Computed values

Q: What does r²SCAN on HSE06 geometries give for a Sc interstitial (Sc_i) in Si-I (charge 0, spin 3/2, about Td symmetry, nucleus: Si with 4 Si at 2.35 Å, 9.73 Å from the atom with the most spin, mean of 12 alike) (remark: the ground state is unsure; sensitive to the k-mesh)?
A: The net unpaired spin inside the atomic Voronoi polyhedron is 0.003 electrons.